With r²SCAN+rVV10, we obtain for pyridine adsorbed on amorphous SiO2 with 2.1 OSiMe3 and 2.1 OH per nm² (coverage 0.69 per nm², intact) (remark: distant slab atoms move, so it may depend on the cell's size; one small patch, and a learned potential made the glass; the surface is metastable, as it has a lower form) a shortest hydrogen bond donated by surface O-H groups, H···N distance of 1.64 Å.